DFT results

W<sub>6</sub>Ag, (110) film, about 8 Å thick ({521} on the underlying cubic axes) by DFT-r2SCAN -> E<sub>vac</sub> − E<sub>F</sub> 4.01 eV
Ni4S in P-421c, (001) surface, 5.0 Å film by DFT-r2SCAN -> E<sub>vac</sub> − E<sub>F</sub> 5.03 eV